## itsiite (Ba2CaSi4B2O14)
r²SCAN results
density: 3.62 g/cm³
energy above competing phases: -13 meV/atom
cohesive energy: 6.47 eV/atom

## Pt5InSi in P4/mmm
PBEsol results
density: 16.92 g/cm³
energy above competing phases: 0 meV/atom
states at Fermi level: 0.47 per eV per atom

## CoPt4 in I4/mmm
r²SCAN results
density: 19.18 g/cm³
energy above competing phases: 31 meV/atom
cohesive energy: 5.57 eV/atom
states at Fermi level: 1.04 per eV per atom

## Y2Fe2Cl in P6_3/mmc
r²SCAN results
density: 5.21 g/cm³
energy above competing phases: 70 meV/atom
cohesive energy: 4.44 eV/atom
states at Fermi level: 0.38 per eV per atom

## Sr3Zr2O7 in I4/mmm
r²SCAN results
density: 5.16 g/cm³
energy above competing phases: 37 meV/atom
cohesive energy: 6.51 eV/atom

## CuAsTe in Pnma
r2SCAN+rVV10 results
density: 6.06 g/cm³
energy above competing phases: -1 meV/atom
cohesive energy: 3.28 eV/atom
states at Fermi level: 0.18 per eV per atom

## CdP2 in Pna2_1
r2SCAN+rVV10 results
density: 4.18 g/cm³
energy above competing phases: -29 meV/atom
cohesive energy: 2.98 eV/atom
measured: density = 4.19 g/cm³ (α, single crystal, directly measured density)

## La3Ge2Si2 in C2/m
r²SCAN results
density: 5.85 g/cm³
energy above competing phases: -13 meV/atom
cohesive energy: 4.99 eV/atom
states at Fermi level: 0.35 per eV per atom

## FeCo3Al2 in P-3m1
r²SCAN results
density: 7.01 g/cm³
energy above competing phases: 26 meV/atom
cohesive energy: 4.75 eV/atom
states at Fermi level: 0.34 per eV per atom

## Li2Cr2O7 in C2/c
r²SCAN results
density: 2.68 g/cm³
energy above competing phases: -7 meV/atom
cohesive energy: 4.71 eV/atom

## NaPtPb2 in Cmcm
revTPSS results
density: 10.63 g/cm³
states at Fermi level: 0.36 per eV per atom

## GdThBi2 in R-3m
r²SCAN results
density: 10.06 g/cm³
energy above competing phases: 0 meV/atom
cohesive energy: 4.56 eV/atom
states at Fermi level: 0.51 per eV per atom

## Hf3Ir2In3 in P-62m
r²SCAN results
density: 13.32 g/cm³
energy above competing phases: -54 meV/atom
cohesive energy: 5.76 eV/atom
states at Fermi level: 0.30 per eV per atom

## Y4MnGa12 in Im-3m
r²SCAN results
density: 6.57 g/cm³
energy above competing phases: 18 meV/atom
cohesive energy: 3.73 eV/atom
states at Fermi level: 0.26 per eV per atom

## hexagonal MnNiGe
r²SCAN results
density: 7.88 g/cm³
energy above competing phases: 41 meV/atom
cohesive energy: 4.21 eV/atom
states at Fermi level: 0.31 per eV per atom

## RbCaAs in P4/nmm
r2SCAN+rVV10 results
density: 3.23 g/cm³
energy above competing phases: -90 meV/atom
cohesive energy: 3.08 eV/atom